First-principles data

Within HSE06 ΔSCF on r2SCAN+rVV10 geometries, a Cl atom (no bond to the surface; accepting 3 H bonds from O) of reacted SiMe3Cl (split into C3H9Si (on O) and Cl (with no bond to the surface)) on amorphous Ta2O5 with 4.7 OH groups/nm² (surface concentration Γ = 0.79 nm⁻²) (remark: its lab check passed, but had no case like this; one small patch, and a learned potential made the glass; the surface is metastable, as it has a lower form; other products may be lower) is found to have a core-level Cl 2p3/2 binding energy (from the vacuum level of the adsorbate-free surface, calibrated to one measured line) of 201.99 eV.

Within r2SCAN, a Zn atom (bonded to 4 O; 2.97 Å from the defect) at interstitial H (charge -1; as H on metal; nearest metals Zn at 1.8 Å, In at 2.0 Å, Zn at 2.8 Å, Zn at 3.0 Å and In at 3.0 Å) in amorphous In-Zn oxide (In:Zn = 1:2) (remark: not checked against measurements; a learned potential made the glass; usually not the lowest form at this charge; without the cell's charged background, about 0.2 eV higher per unit of positive charge; with the core hole its sign may differ) is found to have an initial-state Zn 1s binding-energy shift (relative to its element's mean in the defect-free film) of 0.34 eV and an initial-state Zn 1s binding-energy shift (relative to the same atom without the defect) of -0.09 eV.

Within r2SCAN, a free-standing 0.65 nm thick (11-20) film of MoP [P-6m2] (4 atomic layers, with 5.6 Cl atoms/nm² adsorbed in an ordered layer on the top face) (remark: magnetic here, unlike the bulk, perhaps spuriously) is found to have a relaxed interlayer spacing (layers 1 and 2 from the top) of 1.622 Å, a relaxed interlayer spacing (layers 2 and 3 from the top) of 1.587 Å and a relaxed interlayer spacing (layers 3 and 4 from the top) of 1.564 Å.

the reactant complex of the gas-phase protolysis Co(tmeda)Cl2 + (CH3)3CNH2 → Co((CH3)3CNH)(tmeda)Cl + HCl (quartet; tmeda: tetramethylethylenediamine) was studied in r2SCAN-D4//ωB97X-D3(BJ) (remark: not checked against measurements), where its enthalpy at 298 K relative to the separated reactants equals -46.7 kJ/mol.